Computed values

[PBEsol+U] CuK4RbO2S in P4/mmm, #123: calculated band gap = 1.6 eV